Simulation summary

Task: estimate the r2SCAN+rVV10 result for the PtSSe/HfS2 heterobilayer, PtSSe top layer (S-Pt-Se from below) offset by 7/12 of the cell's long diagonal from AbC CbA stacking (lateral sites named A, B, C from below, anions in upper case, cations in lower case, layers strained to a common in-plane lattice, AbC AcB at 1/3) (remark: not checked against measurements).
Answer: relative energy ΔE (reference: AbC AcB stacking) 16.42 meV per unit cell, van der Waals gap (distance between facing atomic planes) 3.088 Å and potential step (top vacuum minus bottom vacuum) 598.1 mV

Task: estimate the r²SCAN result for a Ga atom (neighbours O at 1.80, 1.80, 1.84 and 1.88 Å; nearest metal Ga at 2.92 Å; 2.58 Å from the defect) at interstitial H (charge +1; as a hydroxyl; nearest metals In at 2.5 Å, Ga at 2.6 Å, Zn at 2.6 Å, In at 2.6 Å and In at 2.7 Å) in amorphous indium gallium zinc oxide with an atomic ratio of In:Ga:Zn = 3:1:1 (remark: not checked against measurements; a learned potential made the glass; without the cell's charged background, about 0.2 eV higher per unit of positive charge; with the core hole its sign may differ).
Answer: initial-state contribution to the Ga 1s binding energy shift from the average over Ga atoms in the defect-free film -0.03 eV and ΔEB(Ga 1s, initial state) with respect to the same site in the defect-free cell 0.23 eV

Task: estimate the HSE06 on r2SCAN geometries result for an O atom (bonded to 1 Ga and 3 Zn; to 1 Ga and 2 Zn without the defect; 3.53 Å from the defect) at interstitial H (charge -1; as a hydroxyl; nearest metals Zn at 2.4 Å, In at 2.6 Å, Ga at 2.6 Å, Ga at 2.6 Å and Zn at 2.7 Å) in amorphous indium gallium zinc oxide with an atomic ratio of In:Ga:Zn = 1:3:6 (remark: such values missed their lab check; a learned potential made the glass; metals trap two of the electrons, and in HSE06 such forms are almost never as stable as charge +1).
Answer: ¹⁷O NMR quadrupolar coupling parameter C_Q 1.93 MHz

Q: What does ωB97M-V/SMD//B3LYP-D4 give for water attack on cluster-modeled AlN (AlCl2(H2O)-NH2) with Al-N bond rupture in aqueous solution (hydrolyzed in pure water, 3 more waters included explicitly) (remark: this method missed its lab check; includes the metal's uptake of water; the metal may hold too few waters)?
A: The free energy of the pre-reaction complex with respect to the isolated reactants at 25 °C is -6.3 kJ/mol, the relative Gibbs free energy of the Al–N cleavage TS at 25 °C (separated reactants = 0) is 31.8 kJ/mol and the ΔG of the product complex vs. separated reactants (25 °C) is -17.5 kJ/mol.

Q: What does r²SCAN give for O at an interstitial site in cubic InP (F-43m) (charge 0, C1 but nearly Cs symmetry, local vibrational mode: the 5th highest of 5 found about its light atoms, in a phonon gap) (remark: its lab check passed, but had no case like this; the defect has a further local mode, which wasn't calculated)?
A: The harmonic vibrational frequency is 196 1/cm and the harmonic vibrational frequency with ¹⁸O substituted for ¹⁶O at the defect O atom is 191 1/cm.

Q: What does r2SCAN+rVV10//rev-vdW-DF2 give for SiHCl3(ads) → SiCl3(ads) + H(ads) over EtCp-precovered (1.9 per nm²) Co/Si-terminated CoSi(100) (surface cell area 1.56 nm²) (remark: the same calculation in rev-vdW-DF2 missed its lab check on clean surfaces' barriers; it may split as it lands; the slab's lower magnetic state isn't used)?
A: The activation energy (Ea) relative to the adsorbed reactant state is 0.52 eV.

Q: What does RPBE//rev-vdW-DF2 give for the reaction H2* + Br* → HBr* + H* on Al-terminated D023-ZrAl3(110) (remark: the saddle has no imaginary mode on a rigid slab)?
A: The Ea relative to separately adsorbed reactants is 1.60 eV.

Q: What does r2SCAN on HSE06 geometries give for a Fe substitutional on Al in wurtzite AlN (charge 0, spin 5/2, about C3v symmetry, nucleus: Fe with 4 N at 1.95 to 1.97 Å, part of the defect and with the most spin)?
A: The Voronoi spin population of the atom is 3.985 electrons.

Task: estimate the r²SCAN result for Mn on Nb's site in ferroelectric LiNbO3 (R3c).
Answer: d_min(Mn–O), q = +2 1.64 Å, magnitude of the Mn displacement from its lattice site for defect charge +2 0.03 Å, d_min(Mn–O), q = +1 1.68 Å, magnitude of the Mn displacement from its lattice site for defect charge +1 0.04 Å, d_min(Mn–O), q = -2 1.87 Å and magnitude of the Mn displacement from its lattice site for defect charge -2 0.07 Å

Task: estimate the RPBE//r2SCAN+rVV10 result for the reaction Al* + F* + SiH4(g) → AlH* + SiH3F(g) at a top Al atom (originally bonded to 3 F and 3 O) on fluorinated α-phase Al2O3(0001) with 10.2 F per square nanometre (after surface restructuring, in a cell of 1.37 nm²) (remark: not checked against measurements; a state may be metastable; the surface has many rebuilt forms, and lower ones may exist).
Answer: energy of reaction for ligand uptake 0.49 eV

Q: What does r2SCAN on HSE06 geometries give for the Mg-Be pair (Mg_B–Be_B) in c-BN (charge -1, spin 1/2, about Cs symmetry, nucleus: N with 3 B at 1.50 to 1.52 Å and 1 Mg at 1.85 Å, 2.96 Å from the atom with the most spin)?
A: The ¹⁴N NQCC is -3.02 MHz and the Voronoi spin population of the atom is 0.038 electrons.

Q: What does HSE give for interstitial O near the interface of amorphous Al2O3 on amorphous SiO2 (3.4 Å into the amorphous Al2O3 from interface 1, bonded to 1 O + 1 Si at charge +1, bonded to 2 Si at charge -2) (remark: one site in one model; includes a wider rearrangement of the stack; the defect moves or rebonds away from this site; not converged with the cell's size; an unsure charge correction; this method missed its lab check; includes rebonding)?
A: The configuration coordinate displacement ΔQ for the 0/-2 transition is 22.7 amu^½ Å.

Task: estimate the rev-vdW-DF2 result for the reaction CH3F* → CH3* + F* on Al/Ru-terminated RuAl(110) (remark: not checked against measurements).
Answer: reaction energy for separately adsorbed reactants and products -1.46 eV

Q: What does PW6B95-D3(BJ)//ωB97X-D3(BJ) give for the gas-phase reaction of Rh(CH2CHCH2)(CO)2 with HBr giving the oxidative-addition product RhH(CH2CHCH2)Br(CO)2 (remark: the same calculation in ωB97M-V missed its lab check on activation energies)?
A: The enthalpic barrier at 298 K from infinitely separated reactants along the singlet reaction path is 45.9 kJ/mol.

Task: estimate the GGA-PBEsol result for Mg at an interstitial site in alpha-Ga2O3 (charge state +2).
Answer: on-site spring constant k_min of magnesium in the most compliant direction 13.1 eV/Å², on-site force constant of Mg along the intermediate principal axis 13.1 eV/Å² and on-site force constant of Mg along the stiffest direction 26.5 eV/Å²

Q: What does r2SCAN+rVV10 give for an isolated slab with 6 metal-atom layers built from bulk P21/c HfO2 in the (111) orientation (2 Hf of the second cation layer replaced by La, with 1 O vacancy, per 49 Å² cell, no adsorbates) (remark: not checked against measurements)?
A: The La dopant formation energy with hexagonal La2O3 as source and monoclinic HfO2 as sink is 0.213 eV per La and the vacuum-level offset of the doped film minus that of the undoped film (dopant-side face relative to the opposite face) is -0.89 eV.

Task: estimate the optB88-vdW//rev-vdW-DF2 result for the reaction Ni(cyclo[C(CHCH3)CHCHCHCH])* → Ni* + cyclo[C(CHCH3)CHCHCHCH]* on Ni-terminated δ-Ni2Si(100) (axes b < a < c) precovered with 15.3 Si per nm² (surface cell area 1.05 nm²) (remark: the same calculation in rev-vdW-DF2 missed its lab check on clean surfaces' barriers; the saddle has no imaginary mode on a rigid slab; DFT didn't follow the whole path; the saddle is mainly another motion than the bond's breaking).
Answer: activation energy (Ea) relative to the adsorbed reactant state 0.84 eV and reverse activation barrier from the separately adsorbed products 0.61 eV

Q: What does harmonic transition-state theory on RPBE//rev-vdW-DF2 give for the surface reaction SiH2Cl2* → SiHCl2* + H* over PtSi(011), Si-terminated, axes b < a < c, with a preadsorbed Si density of 15.8 per nm² (surface cell area 1.58 nm²) (remark: the surface itself rearranges; the layer rearranges into a higher form than its reference, and a lower one may exist; the layer rearranges into a lower form than its reference; an adsorbed state may be short-lived; the search may have missed a lower arrangement of the layer)?
A: The log10 of the reverse rate coefficient in s⁻¹ per surface site at 300 °C, for unit coverages of the reacting species is -2.6.

Q: What does RPBE//rev-vdW-DF2 give for the reaction Ti(CH3)Cl3* + H* → TiCl3* + CH4* on Si/Ti-terminated Ti5Si3(0001) (remark: this method puts whole depositions too far uphill; the program warned about an electronic state)?
A: The reaction energy for separately adsorbed reactants and products is -0.27 eV.

Task: estimate the rev-vdW-DF2//r2SCAN+rVV10 result for the removal of one surface atom as RuF2(g) on initially unpassivated ruthenium (10-10) surface with fluorine adsorbed to an areal density of 26.2 atoms/nm² (0.92 nm² surface cell) (remark: not checked against measurements; a rebuilt layer, which a real surface needn't reach; an upper bound; its electronic state is in doubt).
Answer: lowest removal energy found among the sites, with any ligands supplied by the surface 3.85 eV

Task: estimate the LAK on r2SCAN geometries result for an O atom (bonded to 2 In and 1 Ga; to 1 In and 2 Ga without the defect; 1.54 Å from the defect) at an O vacancy holding two H (charge +2; as one H on metal and a hydroxyl; the missing O was bonded to 2 In and 1 Ga; nearest metals Ga at 1.9 Å, In at 2.3 Å, In at 2.4 Å, In at 3.4 Å and Ga at 3.5 Å) in amorphous In-Ga oxide (In:Ga = 1:2) (remark: such values missed their lab check; a learned potential made the glass; includes a lasting rearrangement of the glass).
Answer: ¹⁷O NMR quadrupolar coupling parameter C_Q 4.74 MHz

Q: What does r2SCAN+rVV10 give for the reaction F* + H* → HF(g) (recombinative desorption) at neighbouring atoms of two dimers in one row (Si-F and Ge-H) on otherwise clean Si(001)-(2×1) (2.36 nm² supercell) (remark: the reference surface relaxed to a lower form)?
A: The Δμ⊥ per cell (TS minus unreacted surface, positive toward vacuum) is 0.09 e Å, the TS partial charge on the reacting Si atom (Hirshfeld partitioning) is 0.14 e, the TS partial charge on the reacting Ge atom (Hirshfeld partitioning) is -0.07 e, the TS partial charge on the reacting F atom (Hirshfeld partitioning) is -0.09 e, the TS partial charge on the reacting H atom (Hirshfeld partitioning) is 0.10 e and the change in outward dipole moment per cell from the pre-reaction to the post-reaction surface (any gaseous product removed) is 0.05 e Å.

Task: estimate the ωB97X-D3(BJ) result for gaseous ScCl2(NHtBu)⁻ (doublet, anion of: (tert-butylamido)dichloroscandium).
Answer: zero-point energy 3.781 eV

Q: What does optB88-vdW//rev-vdW-DF2 give for MoO2F2 on Mo(110) with 10.7 preadsorbed NH per nm² (surface cell area 1.12 nm²) (remark: the same calculation in rev-vdW-DF2 missed its lab check on clean surfaces; the layer rearranges into a higher form than its reference, and a lower one may exist)?
A: The chemisorption or physisorption energy (negative if bound) is -2.74 eV.